Computed values

| Formula | Theory | Remark | Result |
|---|---|---|---|
| AlGaN (Al fraction 0.4375)/In₀.₁₈₇₅Al₀.₃₇₅Ga₀.₄₃₇₅N heterostructure, (0001) orientation, at the in-plane lattice constant of GaN | HSE06 + SOC | this method failed a lab check: barrier for holes | hole barrier from the first layer into the second -0.218 eV |
| BaSnO₃/KNbO₃ heterostructure, (001) orientation, at the in-plane lattice constant of LaScO₃ | a dielectric-dependent hybrid + SOC | - | hole barrier from the first layer into the second -0.608 eV; calculated first layer's gap 3.431 eV; calculated second layer's gap 2.785 eV |
| Sr₀.₅Pb₀.₅SnO₃/LaScO₃ heterostructure, (001) orientation, at the in-plane lattice constant of Sr₀.₅Pb₀.₅SnO₃ | a dielectric-dependent hybrid + SOC | - | hole barrier from the first layer into the second 0.432 eV; calculated first layer's gap 3.290 eV; calculated second layer's gap 6.162 eV |
| Ge/ZnCdS (Zn fraction 0.625) heterostructure, (110) orientation, at the in-plane lattice constant of Ge | HSE06 + SOC | - | hole barrier from the first layer into the second 2.019 eV; calculated first layer's gap 0.716 eV; calculated second layer's gap 2.563 eV |
| KTa0.75Nb0.25O3/LaScO3 on KTa0.75Nb0.25O3(001) | a dielectric-dependent hybrid + SOC | - | hole barrier from the first layer into the second -0.003 eV; calculated first layer's gap 3.450 eV; calculated second layer's gap 6.200 eV |
| Ge/AlGaAs (Al fraction 0.75) heterostructure, (110) orientation, at the in-plane lattice constant of GaAs | HSE06 + SOC | - | hole barrier from the first layer into the second 1.093 eV; calculated first layer's gap 0.711 eV; calculated second layer's gap 1.954 eV |
| AlGaN (Al fraction 0.0625)/AlGaN (Al fraction 0.1875) heterostructure, (0001) orientation, at the in-plane lattice constant of GaN | HSE06 + SOC | this method failed a lab check: barrier for holes | hole barrier from the first layer into the second 0.095 eV |
| YAl₀.₅Lu₀.₅O₃/KNbO₃ heterostructure, (001) orientation, at the in-plane lattice constant of KNbO₃ | a dielectric-dependent hybrid + SOC | - | hole barrier from the first layer into the second -0.128 eV; calculated first layer's gap 6.765 eV; calculated second layer's gap 2.889 eV |
| K0.5Na0.5NbO3/K0.5Ag0.5Ta0.25Nb0.75O3 on K0.5Ag0.5Ta0.25Nb0.75O3(001) | a dielectric-dependent hybrid + SOC | - | hole barrier from the first layer into the second -0.229 eV; calculated first layer's gap 3.016 eV; calculated second layer's gap 2.798 eV |
| In0.25Ga0.75P0.375Sb0.625/AlP0.4375Sb0.5625 on InP(001) | HSE06 + SOC | - | hole barrier from the first layer into the second 0.555 eV; calculated second layer's gap 1.367 eV |
| InAsP (P fraction 0.6875)/HgCdS (Hg fraction 0.0625) heterostructure, (110) orientation, at the in-plane lattice constant of InP | HSE06 + SOC | - | hole barrier from the first layer into the second 1.061 eV; calculated first layer's gap 1.043 eV; calculated second layer's gap 1.957 eV |
| β-(Al0.75Ga0.25)2O3/β-Al1.25In0.25Ga0.5O3 heterostructure, (010) orientation, at the in-plane lattice constant of β-(Al0.75Ga0.25)2O3 | a dielectric-dependent hybrid + SOC | this method failed a lab check: barrier for holes | hole barrier from the first layer into the second 0.016 eV |